First-principles data

[PBE] hexagonal CO₂ (P6₂22): energy difference ΔE with respect to the P41212 phase = 235.8 meV/atom